First-principles data

The (1 0 1) face of Sn2Rh2Sr (space group I4/mmm, No. 139) (4.1 Å thin film) was studied in PET-OMat-S (machine-learned potential), where its surface formation energy equals 0.9 J/m^2.
Within HSEsol, the (100) surface of Pt3Si (space group Pnma) (11.0 Å film) (remark: doubtful: it includes the strain energy of another functional's geometry) is found to have a surface formation energy of 2.0 J/m^2.